a single Sb adatom at an A step (with a square microfacet) of Pd(111) by RPBE (remark: not checked against measurements; the slab's magnetism may be an artefact) -> ΔE_ads at the bottom of the step, from the free atom (negative for exothermic adsorption) -4.629 eV
single Mg adatom at an A step (with a square microfacet) of Rh(111) by GGA-PBEsol (remark: the same calculation in r2SCAN+rVV10 missed its lab check on metal adatoms) -> ΔE_ads at the bottom of the step, from the free atom (negative for exothermic adsorption) -3.614 eV